Computed values

crystal; case; method; remark; net Ir atom uptake per ALD cycle at 400 °C [atoms/nm²]
thermal ALD of Ir on Ir(100) from Ir(C2H4)2(acac), then O3; doses: 10 Pa for 2 s then 100 Pa for 10 s, with 5 s purges, acac: acetylacetonate; a mean-field microkinetic model on optB88-vdW//rev-vdW-DF2 (worse than guessing on published processes); "this model missed its lab check; the precursor already loosens a ligand as it lands; the model has no sink for the precursor's carbon, so any that stays limits growth; no growth of Ir; that may be false, as this functional puts deposition too far uphill; the outcome rests on a by-product's vapour pressure, which is very unsure"; -0.11